Calculated properties

Within vdW-DF2, the (10-10) face of Sc₈Te (No. 189) (t_film = 14.5 Å) is found to have a WF of 3.59 eV.

The (001) face of NiBi₂ (No. 205) (t_film = 9.7 Å) was studied in r²SCAN+rVV10, where its WF equals 4.03 eV.

Within r2SCAN meta-GGA, the (311) face of Pt (platinum) (t_film = 4.7 Å) is found to have a WF of 5.86 eV. Experiment gives Pt (Fm-3m) a work function of 5.4 eV.

Within HSE06 hybrid DFT, the (10-10) face of Sc₃Pt₄In (No. 166) (t_film = 4.0 Å) is found to have a WF of 3.47 eV.

The (10-10) face of La₃NiSn (No. 194) (t_film = 12.8 Å) was studied in r²SCAN+rVV10, where its WF equals 3.14 eV.

Within r²SCAN+SOC, the (010) face of La₂ZnSi (No. 11) (t_film = 4.1 Å) is found to have a WF of 2.37 eV.

The (100) face of Y₂RhNiAl (No. 44) (t_film = 8.2 Å) was studied in DFT (PBEsol), where its WF equals 3.57 eV.

The (100) face of Au₈Zn₂Sn (No. 12) (t_film = 21.2 Å) was studied in vdW-DF-cx, where its WF equals 4.91 eV.

The (001) face of Ta₄NbC₄ (No. 87) (t_film = 4.4 Å) was studied in r²SCAN+SOC, where its WF equals 3.46 eV.

Within HSE06 hybrid DFT, the (100) face of Mo₃IrPt₂ (No. 10) (t_film = 14.6 Å) is found to have a WF of 5.10 eV.

The (001) face of MgRh₂Si (No. 63) (t_film = 14.0 Å) was studied in r²SCAN+rVV10, where its WF equals 4.03 eV.

The (110) face of ordered Mg₀.₅Zn₂.₅Hf₂ (No. 123) (t_film = 4.6 Å) was studied in r2SCAN meta-GGA, where its WF equals 4.02 eV.